Crystal; Method; Remark; Result
Fm-3m LiF(100) on Cmc21 BaZnF4(010); r2SCAN+rVV10; -; "ideal work of separation 0.536 J m-2; shortest distance across the interface 1.93 angstrom; interface dipole Δ -0.0460 eV"
Cs(110) (Im-3m)/HfB12(100) (Fm-3m), fit 2; r2SCAN+rVV10; -; "ideal work of separation 1.07 J m-2; shortest distance across the interface 3.18 angstrom; work function difference (film minus the substrate) -2.70 eV"
P63mc GaN(11-20) on Fm-3m ZrO2(110), fit 3; r2SCAN+rVV10; -; "ideal work of separation 1.49 J m-2; shortest distance across the interface 1.83 angstrom; interface dipole Δ 1.60 eV"
R-3m RbLuO2(10-14) on P-3m1 Ho2O2Se(0001); r2SCAN+rVV10; -; "ideal work of separation 0.992 J m-2; shortest distance across the interface 2.27 angstrom; interface dipole Δ -2.22 eV"
Ni3P(100) (I-4)/SrTiO3(100) (Pm-3m); r2SCAN+rVV10; this method failed a lab check: work of separation; ideal work of separation 1.53 J m-2
V2MoO8(010) (Cmm2)/MoS2(0001) (P63/mmc); r2SCAN+rVV10; -; "ideal work of separation 0.273 J m-2; shortest distance across the interface 2.94 angstrom; interface dipole Δ 1.15 eV"
PbF2(111) (Fm-3m)/InSe(0001) (P-6m2); r2SCAN+rVV10; -; "ideal work of separation 0.331 J m-2; shortest distance across the interface 3.38 angstrom; interface dipole Δ 0.134 eV"
Nd2O3(0001) (P-3m1)/PbTi3O7(001) (P21/m); r2SCAN+rVV10; -; "ideal work of separation 1.86 J m-2; shortest distance across the interface 1.79 angstrom; interface dipole Δ 0.0780 eV"